First-principles data

We ran PET-OMAD-S (machine-learned potential) on Cs$_{8}$Mg$_{4}$Sb$_{3}$AsI$_{4}$ in P1 and found that its Hill shear modulus is 4.23 GPa, its VRH Young's modulus is 11.32 GPa, its maximum phonon frequency at Γ (simulation cell) is 317.3 cm^-1 and its mixing enthalpy with respect to Ima2 Cs$_{2}$MgAsI and Ima2 Cs$_{2}$MgSbI is -0.098 meV atom⁻¹.
When TaWCo$_{6}$ in P4/mmm is calculated with GGA-PBE, the electronic density of states near the Fermi level (within about 0.4 eV) is 0.871 states/eV per atom.
We ran GGA-PBEsol on the TiRu$_{2}$Cu (110) surface in P4/mmm (slab thickness = 6.5 Å) and found that its mean NN distance is 2.523 angstrom, its extent of the slab's atomic coordinates along the surface normal is 4.511 angstrom and its minimum distance between any two atoms is 2.468 angstrom.
We ran LAK on ordered Cs$_{0.5}$K$_{0.5}$TlF$_{3}$ in F-43m (remark: doubtful: it includes the strain energy of another functional's geometry) and found that its mixing enthalpy with respect to Fm-3m CsTlF$_{3}$ and Fm-3m KTlF$_{3}$ is 0.493 meV atom⁻¹.
When a sheet of ordered CrOBr$_{0.25}$Cl$_{0.75}$ is calculated with r²SCAN, the largest on-site spin moment is 2.448 μB and the ΔE$_{mix}$ vs. isostructural 2D CrOBr and 2D CrOCl is -0.768 meV atom⁻¹.
When ZrV2O6H2 in P-3m1 is calculated with HSE03, the calculated electronic band gap is 3.87 eV.
When ordered Cs$_{0.5}$K$_{0.5}$NaSe in P-4m2 is calculated with r²SCAN+D3(BJ) (remark: doubtful: the cell and its end members may not have kept one structure), the mixing enthalpy with respect to F-43m KNaSe and F-43m CsNaSe is 9.587 meV atom⁻¹.
We ran vdW-DF on the La$_{2}$Ni$_{2}$In (100) surface in P4/mbm (slab thickness = 7.5 Å) and found that its electron work function is 1.99 eV.
We ran WC on Co$_{3}$PdSi$_{4}$ in R3 (remark: doubtful: the average over energy may be far from the value at the Fermi level itself, and can even change the other way) and found that its electronic density of states near the Fermi level (within about 0.4 eV) is 0.351 states/eV per atom.
When the MnZn (110) surface in Pm-3m (slab thickness = 17.0 Å) is calculated with WC (remark: not the ground state), the electronic density of states near the Fermi level (within about 0.2 eV) is 0.696 states/eV per atom, the spin polarisation near the Fermi level is -42.66 % and the largest on-site spin moment is 3.488 μB.
We ran PET-MAD-S 1.6+D3(BJ) (machine-learned potential) on a sheet of 3R-MoSSe in R3m (1L) and found that its cleavage energy is 0.47 J/m2.
We ran GGA-PBEsol on substitutional hafnium on the tantalum site (6-fold site) in Ta$_{2}$NbN$_{3}$ in P-62c (1 of 12 replaced) (remark: doubtful) and found that its substitution energy E$_{sub}$ is -1.23 eV.
When a sheet of 4H-SnS$_{2}$ in P6$_{3}$mc (number of layers: 4) is calculated with r²SCAN+rVV10, the IP is 6.93 eV. Measurements on SnS2 (P-3m1) find an ionisation energy of 6.54 eV.
When a neutral Zr-on-Si antisite in reidite (ZrSiO4) in I41/a (24-atom cell) is calculated with GGA-PBE, the calculated maximum bandgap in the neighbourhood of the Fermi energy is 4.190 eV and the calculated HOMO-LUMO gap is 4.190 eV. As measured, undoped ZrSiO4 (amorphous) has a band gap of 6.0 eV.
We ran r²SCAN+D3(BJ)-ATM on the MgAu$_{2}$Al (10-10) surface in P6$_{3}$/mmc (slab thickness = 3.8 Å) and found that its electron work function is 4.14 eV.
When GdYSb$_{2}$ in R-3m is calculated with GGA-PBE, the formation energy is -1.18 eV per atom.
When the (010) surface plane of sinoite (Si$_{2}$N$_{2}$O) (slab thickness = 11.0 Å) is calculated with HSE06@PBE, the IP is 7.52 eV.
We ran GGA-PBEsol on the Li$_{2}$AgSn$_{2}$ (001) surface in I4$_{1}$/amd (slab thickness = 14.9 Å) and found that its electronic density of states near the Fermi level (within about 0.2 eV) is 0.440 states/eV per atom.
When PtPdSi in C2/m is calculated with SevenNet-l3i5 (machine-learned potential) (remark: doubtful), the volume is 15.7 A^3/atom.
We ran PET-OMat-S (machine-learned potential) on a neutral indium-site vacancy in InGaNAs in R3m (28-atom simulation cell, with respect to the elemental phases) and found that its defect formation energy is 3.41 eV.
When PdNiSi2 in Pmn21 is calculated with r²SCAN, the cell length a is 3.385 angstrom, the lattice constant b is 5.391 angstrom and the c is 5.882 angstrom.
We ran GGA-PBE on Li$_{4}$C$_{2}$SO$_{5}$ in C2 and found that its volume is 11.3 A^3/atom.
We ran WC on the (11-20) surface of Pb4SnSe4Te in R3m (4.3 Å film) (remark: doubtful: it includes the strain energy of another functional's geometry) and found that its γ$_{surf}$ is 0.31 J/m2.
We ran GGA-PBE on ZnScGaO$_{4}$ in Imma and found that its formation energy is -2.30 eV per atom.
We ran GGA-PBE on ordered Hf$_{0.75}$Zr$_{0.25}$N in R-3m and found that its cell length a is 3.218 angstrom, its c is 31.64 angstrom, its density ρ is 11.99 g cm⁻³, its mean NN distance is 2.265 angstrom and its minimum distance between any two atoms is 2.246 angstrom.
When ordered In$_{0.75}$Ga$_{0.25}$Sb$_{0.25}$P$_{0.75}$ in R3m is calculated with PET-OMat-S (machine-learned potential), the volume is 27.3 A^3/atom.
We ran SevenNet-0 (machine-learned potential) on CrMoN$_{2}$ in P6$_{3}$/mmc and found that its formation energy is -0.43 eV per atom.
We ran DFT-LDA on the RuCuAl$_{4}$ (11-20) surface in R-3m (slab thickness = 8.1 Å) and found that its electron work function is 4.64 eV.
We ran GGA-PBEsol on the ordered Mg$_{0.5}$Zn$_{0.5}$S$_{0.75}$Se$_{0.25}$ (11-20) surface in P3m1 (slab thickness = 9.8 Å) and found that its γ$_{surf}$ is 0.51 J/m2.
We ran GGA-PBE on the CaF$_{2}$ (010) surface in Pnma (slab thickness = 7.3 Å) and found that its IP is 7.99 eV. In the lab, CaF2 (Fm-3m) shows an ionisation energy of 11.96 eV (printed as work function, counted from valence band top).
We ran r²SCAN on the Pt$_{3}$NiSi$_{4}$ (010) surface in P2$_{1}$/m (slab thickness = 3.5 Å) and found that its γ$_{surf}$ is 1.31 J/m2.
When Al$_{2}$Ti in Fm-3m is calculated with vdW-DF-cx (remark: doubtful: it includes the strain energy of another functional's geometry), the formation energy is 0.30 eV per atom.